Calculated properties

When IrY<sub>4</sub>Se<sub>3</sub> [#65] (same cell size and shape as Y<sub>4</sub>IrS<sub>3</sub>) is calculated with AM05, the density of states within about 0.2 eV of the Fermi level is 0.606 states/eV per atom.